Computed values

[rev-vdW-DF2] CH3CH(CH3)NCCH3 adsorbed on the Al/Cu-terminated (001) surface of η2-CuAl, indexed with b < c < a (remark: this method missed its lab check): reaction energy to form it from the gases CH4, NH3 and H2 = 3.10 eV
[HSE] N vacancy near the interface of a SiO2 layer on the polar faces of GaN, 5.9 Å into the GaN from interface 2, the N face, (000-1), of GaN against SiO2, at a site bonded to 4 Ga, Fermi level at the VBM of GaN, against N2 molecules (remark: one site in one model; not converged with the cell's size; not checked against measurements): formation energy for a defect charge of +3 = 0.11 eV
[rev-vdW-DF2] NiCl adsorbed on Ni/Si-terminated NiSi(111) precovered with 6.9 Cl per nm², 1.16 nm² cell (remark: this method missed its lab check on clean surfaces; the layer rearranges into a higher form than its reference, and a lower one may exist): formation energy relative to Ni(s), HCl(g) and H2(g) = -0.79 eV, adsorption energy relative to that on the clean surface (positive = destabilized) = 1.11 eV
[HISS] H interstitial close to the Si(111)/Si3N4 interface, 1.3 Å into the amorphous Si3N4 from interface 2, bonded to 1 N at charge +1, bonded to 1 N at charge -1, Fermi level at the VBM of Si, against H2 molecules (remark: one site in one model; its rebonding leaves an atom further out short of a bond; the H stays a proton, with its electrons on the stack's own atoms; not checked against measurements): formation energy for a defect charge of 0 = 0.61 eV